Calculated properties

(102)-oriented GaScO<sub>3</sub> surface (Pnma, orthorhombic), against: SiC | band alignment (HSE06, as a correction to r2SCAN) (remark: about 0.6 eV less on a face of like energy) | HSE06 valence band offset (hole barrier) from cubic SiC: 1.96 eV | minimum band offset relative to cubic SiC at the most stable surface (HSE06): 1.96 eV